Magnesium incorporated on the indium sublattice paired with a vacant oxygen site in c-In$_{2}$O$_{3}$ (charge +2, spin 1/2, on the In site with 6 O at a mean 2.19 Å, about C1 symmetry, nucleus: In with 6 O at 2.17 to 2.19 Å, 3.68 Å from the atom with the most spin) was studied in DD-PBE0 on HSE06 geometries, where its C$_{Q}$(¹¹⁵In) equals 150 MHz and its site spin magnetisation (Voronoi-cell integration) equals -0.003 electrons.
(Al, Ta) co-doped SrHfO$_{3}$ perovskite (1 Al and 1 Ta on Hf sites per 8 f.u.) (lowest arrangement found, stress-free, space group P-1, pseudocubic axes a ≤ b ≤ c, single domain at 0 K and fixed strain) was studied in DFT-LDA (remark: the same calculation in r2SCAN+rVV10 missed its lab check), where its lowest principal static k-value equals 27.1, its second-largest eigenvalue of the total (electronic + ionic) dielectric tensor equals 28.2 and its maximum principal static relative permittivity equals 54.8.